| Formula | System | Theory | Bader charge on the adsorbate (net) [e] | Work-function difference between the surface with and without the adsorbate [eV] | Maximum harmonic vibrational wavenumber of the adsorbate [cm-1] |
|---|---|---|---|---|---|
| BH3 adsorbate on Ru(0001) precovered with acetylacetonate (acac) at an areal density of 2.5 nm⁻² | 1.59 nm² cell, acac: acetylacetonate | rev-vdW-DF2 | -0.31 | -0.04 | 1952 |